compound & symmetry & system & lab value & theory & remark & result \\
\hline
NaBaPbReO6 & F-43m & - & - & GGA-PBEsol & - & theoretical energy band gap 1.83 eV \\
ordered Hf$_{0.5}$Ti$_{0.5}$Te$_{2}$ & P$\bar{3}$m1 & neutral Hf vacancy defect, 24-site supercell & - & GGA-PBEsol & - & density of states within about 0.4 eV of the Fermi energy 0.567 states/eV per atom \\
CuAu-ordered GaP$_{0.5}$As$_{0.5}$ & - & neutral Ga antisite on the As site, 32-site supercell, all Δμ = 0 relative to the elemental phases & - & GGA-PBE & doubtful: it includes the strain energy of another functional's geometry & formation energy E$_{f}$ 2.28 eV \\
(110)-oriented MoSi2-type Cr$_{2}$Al surface & - & 6.2 Å thick film & - & DFT-LDA & doubtful & work function Φ 5.08 eV \\
Mo1 P1 & - & slab cut parallel to the (10$\bar{1}$0) plane, thickness of about 14 Å, with substitution of the outermost P by C & - & BLYP & - & work function Φ 3.74 eV \\
(110)-oriented Co2 Mo1 Ta3 surface & Fmm2 & 8.6 Å thick film & - & GGA-PBE & - & density of states within about 0.2 eV of the Fermi energy 1.088 states/eV per atom \\
Ag2 Cl6 Re1 & R$\bar{3}$ & neutral Ag vacancy defect, 36-site supercell & - & rVV10 & not the ground state & total spin moment per cell 11 μ_B; maximum site-projected spin moment 1.632 μ_B \\
HfTiV2O8 & P2 & - & - & r²SCAN & doubtful: it includes the strain energy of another functional's geometry & heat of formation -3.08 eV atom⁻¹ \\
Ge2 Ni1 Pd1 & P2$_{1}$/m & - & - & GGA-PBE & - & density of states within about 0.2 eV of the Fermi energy 0.351 states/eV per atom \\
(11$\bar{2}$0)-oriented As1 Cl1 In1 Li1 surface & R3m & 4.2 Å thick film & - & GGA-PBEsol & - & VBM depth below vacuum 5.39 eV \\
diamond cubic Si & Fd$\bar{3}$m & - & band gap = 1.12 eV (cubic, 298 K) & PBE0@PBE & - & theoretical width of the largest electronic gap close to E$_{F}$ 1.754 eV; theoretical HOMO-LUMO energy gap ΔE$_{HL}$ 1.754 eV \\
HfZrO4 & I41/a & (110) surface, 7.1 Å film & - & r²SCAN & doubtful: it includes the strain energy of another functional's geometry & surface energy γ 1.26 J/m2 \\
Zn3Si2GeN6 & P31m & (10-10) surface, 14.0 Å film & - & DFT-LDA & - & VBM depth below vacuum 5.38 eV \\
HfCoGa & P-62m & - & - & MS2 & - & density of states within about 0.4 eV of the Fermi energy 0.639 states/eV per atom \\
(11$\bar{2}$0)-oriented ordered InAs$_{0.5}$Sb$_{0.5}$ surface & P3m1 & 6.8 Å thick film & - & GGA-PBE & - & VBM depth below vacuum 4.98 eV \\
delta-TiH$_{2}$ & - & vanadium-on-Ti substitution, 1 in every 8 substituted & - & GGA-PBE & doubtful: the average over energy may be far from the value at the Fermi level itself, and can even change the other way & density of states within about 0.4 eV of the Fermi energy 0.498 states/eV per atom \\